NbWSe₄ in Cm, No. 8 was studied in BEEF-vdW, where its calculated E_gap equals 0.00 eV.